compound; space group; case; method; remark; result
Ag(PF3) → Ag + PF3 (gas phase); -; -; ωB97M-V//ωB97X-D3(BJ); not checked against measurements; D_0 0.04 eV
first intermediate (INT1) in the aqueous reaction of HF with Si(NHSiH3)(NH2)2-NHSiH3 (silicon nitride cluster model, Si-N scission); -; "3 further explicit waters, etchant at 1 mol/L, associative path; at this point: adduct"; ωB97M-V/SMD//B3LYP-D4; -; "Wiberg bond index of the Si–N bond to the leaving group 0.75; intrinsic atomic orbital partial charge on the central silicon atom 1.76 e; IAO charge on the leaving N -1.18 e; Wiberg index of the Si–F bond just formed 0.45"
two-atom system of uncharged Al and Br in free space; -; lowest electronic state found, positive if the Br end is positive; scalar-relativistic r2SCAN; -; "dipole moment at R = 0.2 Å -0.21 D; dipole moment at R = 0.25 Å 0.30 D; dipole moment at R = 0.3 Å -0.99 D; dipole moment at R = 0.35 Å 1.00 D; dipole moment at R = 0.4 Å 1.20 D; dipole moment at R = 0.45 Å 2.98 D"
bare Cu(111); -; "reaction [C4H9S]* + Zr(NMe2)4 → NMe2* + [C4H9S]Zr(NMe2)3* (Zr(NMe2)4 = tetrakis(dimethylamido)zirconium) at a full inhibitor layer of butanethiol (bound by BuSH → C4H9S* + ½ H2; 6.1 per nm²), 1.48 nm² cell"; r2SCAN+rVV10; "not checked against measurements; a product has no bond to the surface, and might desorb; a surface atom is drawn up, over an unknown barrier"; "ΔE_rxn (separated reactants → adsorbed products) 2.54 eV; ΔE_rxn (separated reactants → separated products) 4.63 eV"
aluminium nitride (AlN); -; substitutional B on the N site (B_{N}), charge +4, B relaxed off the site, like an interstitial beside a vacancy; hybrid DFT (HSE06); -; "B self-force constant along the softest principal axis 10.8 eV/Å²; middle eigenvalue of the on-site force-constant matrix of B 24.4 eV/Å²; on-site force constant of B along the stiffest direction 33.1 eV/Å²"
non-crystalline In–Ga–Zn oxide with [In]:[Ga]:[Zn] = 3:1:2; -; 12 Ga atoms, defect-free, quenched sample 6; DFT (r2SCAN); "not checked against measurements; a learned potential made the glass"; "initial-state Ga 1s core-level shift (CLS) from the mean binding energy of all Ga sites, averaged over the 8 with 4 O nearest neighbours 0.07 eV; initial-state Ga 1s core-level shift (CLS) from the mean binding energy of all Ga sites, averaged over the 4 with 5 O nearest neighbours -0.15 eV"
Ti(cyclo[CCHCHCHCH])(N(CH3)2)3 adsorbed on Si-terminated C54-TiSi2(111); -; -; RPBE//rev-vdW-DF2; "the same calculation in rev-vdW-DF2 missed its lab check; the surface itself rearranges"; formation energy relative to Ti(s), CH4(g), NH3(g) and H2(g) 12.84 eV
non-crystalline In–Ga–Zn oxide with [In]:[Ga]:[Zn] = 4:2:3; -; O atom (bonded to 1 In and 2 Ga at 1.82 to 2.20 Å), defect-free, quenched sample 3; r2SCAN with semicore states; "such values missed their lab check; a learned potential made the glass"; ¹⁷O NMR quadrupolar coupling parameter C_Q 5.09 MHz
gaseous Te(tBu)2; -; name: bis(tert-butyl)tellurium; ωB97M-V//ωB97X-D3(BJ); -; "weight of Te-centered 5p orbitals in the fragmented anion's excess-electron orbital 95 %; r_rms of the excess-electron orbital (fragmented anion) 1.9 Å"
orthorhombic nickel monosilicide (NiSi); Pnma; suspended (001)-oriented film, 1.67 nm in thickness,, 24 atomic layers, both faces Si-terminated and cut 0.59 Å above the next Ni layer; RPBE on rescaled r2SCAN geometries; a slightly lower magnetic state may exist; density of states at the Fermi level 0.373 states/(eV atom)
interstitial Ru in amorphous TaC; -; relaxed from the largest voids, mean over sites; RPBE on r2SCAN geometries; "not checked against measurements; a learned potential made the glass; the glass settled further at some sites"; E_sol (ref. bulk Ru) -0.18 eV
TS for gas-phase protolytic ligand exchange between WCl5 and (CH3)2NNH2 forming W(CH3N(CH3)NH)Cl4 with release of HCl; -; doublet path; ωB97X-D3(BJ); -; "imaginary frequency magnitude 890 1/cm; net charge of the first reactant fragment from Hirshfeld population analysis -0.34 e; net spin population on the first reactant fragment 0.97"
the gas-phase insertion ZrCl4 + SiCl2 → Zr(SiCl3)Cl3; -; -; PW6B95-D3(BJ)//ωB97X-D3(BJ); "the same calculation in ωB97M-V missed its lab check on transition metals' reaction enthalpies; the bond is only partly broken in the product"; enthalpy of reaction at 298 K -47.2 kJ/mol
HF adsorbed on Mo(110), with half a layer of O in threefold hollows (2×1); -; coverage 0.89 per nm², intact; r2SCAN+rVV10; at best metastable, as a reacted form is lower in r2SCAN+rVV10; "length of the shortest adsorbate-to-surface F-Mo bond 2.39 Å; shortest hydrogen bond donated by the adsorbate's F-H group, H···O distance 1.53 Å; maximum change in F–H bond length upon adsorption 0.062 Å"
Ge(111), with one H on each top Ge atom; -; etch step (*Ge)SiH2F + H2O(g) → *GeH + SiH2F(OH)(g) (H2O breaking the last Si-Ge back bond), 1.25 nm² cell; rev-vdW-DF2//r2SCAN+rVV10; r2SCAN+rVV10 missed its lab check on barriers; "reaction barrier measured from the adsorbed initial state 0.97 eV; transition-state energy relative to the separated reactants 0.68 eV; reverse barrier from the adsorbed products 1.51 eV; overall barrier height (greatest energy of any state above any preceding one, desorption steps included) 0.97 eV"
the gas-phase reaction GeMe3I → GeMe2I + Me; -; -; a collision-limit estimate on ωB97M-V//PBE0-D3(BJ); not checked against measurements; "log10(k∞,max/s⁻¹) at 200 °C -17.1; log10(k∞,max/s⁻¹) at 300 °C -10.9; log10(k∞,max/s⁻¹) at 400 °C -6.5"
single Cr atom on Se-deficient freestanding monolayer InSe, one Se atom removed from the top surface; -; -; RPBE on r2SCAN+rVV10 geometries; not checked against measurements; Eb for penetration through the sheet, from the most stable site 1.57 eV
SiClI3_ads → SiClI2_ads + I_ads on silicon-terminated tetragonal MoSi2(112); -; -; harmonic transition-state theory on r2SCAN+rVV10//rev-vdW-DF2; "the same calculation in rev-vdW-DF2 missed its lab check on barriers; an adsorbate has partly split; the saddle is mainly another motion than the bond's breaking; further bonds break past the saddle"; "log10 of the forward rate coefficient in s⁻¹ at 200 °C 10.8; log10 of the forward rate coefficient in s⁻¹ at 300 °C 11.1; log10 of the forward rate coefficient in s⁻¹ at 400 °C 11.3"
polar o-phase (Pca21) HfO2 (110) film with 8 layers of metal ions and vacuum on both sides; -; polar axis c, with 3 H2O taken up on each face per 36 Å² cell; r2SCAN+rVV10; not checked against measurements; "excess energy over the bulk monoclinic (P21/c) polymorph and free H2O molecules at 0 K -46.1 meV per cation; bulk energy difference ΔE, parent phase minus monoclinic (P21/c) phase 44.8 meV per cation"
the L12 Al3Sc(111) / about 5 Å of melt-quenched TiN / L12 Al3Sc(111) junction; -; mean of 3 small samples, listed from the bottom up, close-packed rows parallel, the two leads aligned; r2SCAN + Landauer transport; "this method missed its lab check on sharp joins of pure metals; a learned potential made the glass; the film has reacted with the leads"; specific resistance (resistance × area) 4.20 fΩ m²
Mo(NH3)Br4_ads → MoBr4_ads + NH3_ads on Mo2N(001) (β phase, Mo/N surface termination); -; -; harmonic transition-state theory on r2SCAN+rVV10//rev-vdW-DF2; "the same calculation in rev-vdW-DF2 missed its lab check on barriers; may include the slab's own magnetism; no saddle was found on the path"; "log10 of the forward rate coefficient in s⁻¹ at 200 °C 4.0; log10 of the forward rate coefficient in s⁻¹ at 300 °C 6.3; log10 of the forward rate coefficient in s⁻¹ at 400 °C 8.0"
GaF3 in the amorphous phase; -; reaction GaCl3* → Ga vacancy + GaCl3(g) at a top Ga atom (originally bonded to 5 F), 1.39 nm² cell; r2SCAN+rVV10; "not checked against measurements; one site of one small amorphous model"; E_des of the etch product 2.37 eV
monoclinic zirconium(IV) oxide; -; substitutional Ge on the Zr site (Ge_{Zr}), charge -1, spin 1/2, about C1 symmetry, nucleus: Zr with 7 O at 2.04 to 2.28 Å, 3.65 Å from the atom with the most spin; DD-PBE0 on HSE06 geometries; "this charge is never the stable one; the isotropic part is numerically unsure by about 3 MHz; the isotropic part lacks core polarization"; ⁹¹Zr isotropic hyperfine coupling constant -7.12 MHz
gas-phase dissociative electron attachment e⁻ + MoO2Cl(OMe) → MoO2(OMe) + Cl⁻; -; -; r2SCAN-D4//ωB97X-D3(BJ); not checked against measurements; Eth (thermochemical, 0 K) 0.89 eV
conversion of adsorbed Ta(CH3)3Cl2 and adsorbed AlH3 into adsorbed Ta(CH3)3Cl and adsorbed AlH3Cl on Al-terminated Al3Ta(110); -; -; harmonic transition-state theory on RPBE//rev-vdW-DF2; "an adsorbed state has a lower form, perhaps behind a barrier; a lower path, on which other bonds change too, may exist"; "log10 of the forward rate coefficient in s⁻¹ per surface site at 200 °C, for unit coverages of the reactants -3.3; log10 of the forward rate coefficient in s⁻¹ per surface site at 300 °C, for unit coverages of the reactants -0.7; log10 of the forward rate coefficient in s⁻¹ per surface site at 400 °C, for unit coverages of the reactants 1.2"
gaseous HfCp2Me; -; name: bis(cyclopentadienyl)(methyl)hafnium; binary-encounter-Bethe (BEB) theory on Hartree-Fock orbitals with an ωB97M-V threshold; "not checked against measurements; Hartree-Fock's electronic state may differ from DFT's"; "peak electron-impact total ionization cross section (TICS) 29.7 Å²; electron energy at which the ionization cross section peaks 70 eV"
InGaZnO4 (amorphous, quench rate = 270 K/ps); -; "O atom (bonded to 3 In and 1 Ga; 3.91 Å from the defect) at interstitial H (charge +1; as a hydroxyl; nearest metals In at 2.6 Å, In at 2.7 Å, In at 2.8 Å, Ga at 2.8 Å and Zn at 2.9 Å)"; DFT (r2SCAN); "such values missed their lab check; a learned potential made the glass; includes a lasting rearrangement of the glass"; "¹⁷O NMR quadrupolar coupling parameter C_Q -1.80 MHz; quadrupolar asymmetry parameter ηQ 0.82"
a free-standing (11-20) film of 10 cation layers cut from wurtzite (P63mc) ZnO; -; with 3 HF taken up on each face per 29 Å² cell; LDA on r2SCAN+rVV10 geometries; not checked against measurements; "surface energy (mean of both faces, relative to the crystal and free HF at 0 K) -1.44 J/m²; relative energy (bulk P63mc wurtzite plus free HF at 0 K set to zero) -261.6 meV per cation; mean HF uptake energy per molecule, relative to the adsorbate-free film (negative if downhill) -1.610 eV"
otherwise Cl-covered Si(001)-2×1; -; reaction Si3H8(g) → Si2H5* + SiH3* (dissociative adsorption) at the two atoms of one dimer (bare Si and bare Si), 2.36 nm² cell; RPBE//r2SCAN+rVV10; not checked against measurements; "reactant adsorption energy (negative if bound) 0.35 eV; E_rxn of the product vs. separated reactants -1.32 eV"
the gas-phase dissociative ionization e⁻ + AsPhCl2 → AsCl2⁺ + Ph + 2 e⁻; -; -; r2SCAN-D4//ωB97X-D3(BJ); not checked against measurements; Eth (thermochemical, 0 K) 11.51 eV
reaction NbCp(CO)4(g) + 11/3 SiH2I2(g) → NbSi2(s) + 5/3 SiI4(g) + 5/3 CH3CCH(g) + 4 CO(g) + 5/2 H2(g) + 2/3 HI(g); -; -; rev-vdW-DF2; this method missed its lab check, putting depositions too far uphill; "reaction energy without zero-point or thermal corrections 4.56 eV; Gibbs reaction energy at 200 °C, all gases at 1 bar each 0.62 eV; Gibbs reaction energy at 300 °C, all gases at 1 bar each -0.14 eV; Gibbs reaction energy at 400 °C, all gases at 1 bar each -0.89 eV"
near-interface Al_In plus H in an a-Al2O3/a-In3GaZn2O8 stack; -; 0.1 Å into the amorphous Al2O3 from interface 1; DFT (r2SCAN); "one site in one model; shallow levels aren't counted; includes a wider rearrangement of the stack"; charge state stable throughout the band gap of amorphous In3GaZn2O8 1 e